First-principles data

HSE06 ΔSCF on r2SCAN geometries run on non-crystalline InGaZnO₄ formed by cooling at 270 kelvin per picosecond, O atom (neighbours Zn at 2.00 Å (which has 4 O), Zn at 2.00 Å (4 O), In at 2.11 Å (4 O), In at 2.16 Å (5 O); 2.52 Å from the defect) at an O vacancy holding one H (charge +1; as H on metal; the missing O was bonded to 1 In, 1 Ga and 1 Zn; nearest metals Ga at 2.0 Å, In at 2.1 Å, Zn at 2.7 Å, In at 3.1 Å and Ga at 3.4 Å) (remark: not checked against measurements; a learned potential made the glass; without the cell's charged background, about 0.2 eV higher per unit of positive charge) finished: core-level O 1s binding-energy shift (relative to its element's mean in the defect-free film) = 0.52 eV